First-principles data

* Y3Al5O12 garnet, substitutional hafnium on the aluminum site, on the 16a site with 6 O neighbours at a mean 1.92 Å: DD-RSH-CAM (remark: this charge state isn't settled) nearest-neighbor Hf-O distance (charge state +1) 2.05 angstrom, off-center displacement of Hf (charge state +1) 0.00 angstrom, nearest-neighbor Hf-O distance (charge state -1) 2.02 angstrom, off-center displacement of Hf (charge state -1) 0.19 angstrom
* tetragonal BaTiO3 in P4mm, Hf on Ba's site: r2SCAN meta-GGA (remark: the perfect host is probably unstable at 0 K) nearest-neighbor Hf-O distance (charge state +2) 2.01 angstrom, off-center displacement of Hf (charge state +2) 0.87 angstrom
* ferroelectric LiTaO3, substitutional hafnium on the tantalum site: HSE06 hybrid DFT nearest-neighbor Hf-O distance (charge state +3) 1.92 angstrom, off-center displacement of Hf (charge state +3) 0.34 angstrom, nearest-neighbor Hf-O distance (charge state -1) 2.01 angstrom, off-center displacement of Hf (charge state -1) 0.01 angstrom
* cuprite Cu2O, substitutional hafnium on the copper site: r2SCAN meta-GGA nearest-neighbor Hf-O distance (charge state +3) 1.97 angstrom, off-center displacement of Hf (charge state +3) 1.28 angstrom, nearest-neighbor Hf-O distance (charge state +1) 1.98 angstrom, off-center displacement of Hf (charge state +1) 1.65 angstrom
* rhombohedral LiNbO3 in #161, substitutional hafnium on the lithium site: r2SCAN meta-GGA nearest-neighbor Hf-O distance (charge state +3) 2.02 angstrom, off-center displacement of Hf (charge state +3) 0.05 angstrom
* cubic Y2O3 in #206, substitutional hafnium on the yttrium site, on the 24d site with 6 O neighbours at a mean 2.28 Å: r2SCAN meta-GGA (remark: this charge state isn't settled) nearest-neighbor Hf-O distance (charge state -1) 2.07 angstrom, off-center displacement of Hf (charge state -1) 0.44 angstrom
* Pb2ZrTiO6 in #160, substitutional hafnium on the titanium site: r2SCAN meta-GGA nearest-neighbor Hf-O distance (charge state +1) 2.02 angstrom, off-center displacement of Hf (charge state +1) 0.07 angstrom, nearest-neighbor Hf-O distance (charge state 0) 2.02 angstrom, off-center displacement of Hf (charge state 0) 0.06 angstrom
* macedonite (PbTiO3), substitutional hafnium on the lead site: DD-RSH-CAM nearest-neighbor Hf-O distance (charge state +2) 2.14 angstrom, off-center displacement of Hf (charge state +2) 0.24 angstrom, nearest-neighbor Hf-O distance (charge state +1) 2.16 angstrom, off-center displacement of Hf (charge state +1) 0.24 angstrom